formula, system, method, remark, result
alpha-quartz GeO2, "Hf_Ge, charge +1, spin 1/2, about C1 symmetry, nucleus: O with 1 Ge at 1.74 Å and 1 Hf at 1.90 Å, 3.05 Å from the atom with the most spin", HSE, -, net p spin on the atom (in its PAW sphere) 0.051 electrons
"Rh(PF3)2 adsorbed on Si-terminated RhSi(011) (MnP type, axes b < a < c) carrying 12.6 preadsorbed Si per nm²", periodic surface cell of 1.58 square nanometres, RPBE//rev-vdW-DF2, the same calculation in rev-vdW-DF2 missed its lab check on clean surfaces; the search may have missed a lower arrangement of the layer, "formation energy (against Rh(s), HF(g), PH3(g) and H2(g)) -3.95 eV; change in adsorption energy from the clean surface (positive if weaker) -0.04 eV"